Crystal  Space group  Case  Functional  Remark  Surface energy [J/m^2]
cubic MgNi3B(111) surface  Pm-3m  nonmagnetic calculation  r²SCAN  -  1.93
orthorhombic PdBi(111) surface  Cmcm  -  r²SCAN  -  0.46
tetragonal AuPb2(100) surface  I4/mcm  -  PBE  -  0.44
monoclinic IrCuAs4(110) surface  P2/m  -  r2SCAN+rVV10  -  0.80
Ti2AlN MAX phase(10-11) surface  -  -  r2SCAN+rVV10  -  2.38
tetragonal LiAl2PN4(101) surface  I-42m  same facet, different termination  r²SCAN  may be polar  2.70
YAuTl  F-43m  (110) surface  r²SCAN  -  1.01
Y3Rh2  R-3  (10-11) surface  r2SCAN+rVV10  -  1.21
tetragonal Ac2MgNi2(110) surface  P4/mbm  nonmagnetic calculation  r²SCAN  -  0.87
tetragonal La2Ru2Ag(101) surface  I4/mmm  -  PBE  -  0.10
rhombohedral La2Ir3Ge(0001) surface  R-3m  same facet, different termination  r²SCAN  -  1.16
orthorhombic AuIn(110) surface  Cmcm  -  r2SCAN+rVV10  -  0.88
tetragonal Pd4P(212) surface  P-421c  -  r²SCAN  -  1.48
orthorhombic TmNiGe3(111) surface  Cmmm  nonmagnetic calculation  r²SCAN  -  1.17
ThCr2Si2-type SrCo2Si2(103) surface  -  nonmagnetic calculation  r²SCAN  -  1.36
rhombohedral ScBe3AlC3(11-20) surface  R3m  -  r²SCAN  -  2.32